First-principles data

Formula  System  Functional  Nearest-neighbour distance from the molecule's O to surface Ti [Å]  z-position of the precursor Ru relative to the top heavy atom of the undisturbed layer [Å]  Total Bader charge of the adsorbed molecule [e]
bare TiN(100)  bis(acetylacetonato)dicarbonylruthenium adsorbed on a full inhibitor layer of bis(dimethylamino)dimethylsilane (bound by SiMe2(NMe2)2 → SiC4H12N* + C2H6N*; 1.1 per nm²), 1.78 nm² cell  r²SCAN+rVV10  2.33  2.1  -0.23